Calculated properties

## Cu2SiSe4(101) slab (I-42m), 9.5 Å slab
r2SCAN+SOC results
work function φ: 5.7 eV

## PtAu5Ag4(101) slab (P4/mmm), 11.3 Å slab
DFT (PBEsol) results
work function φ: 4.8 eV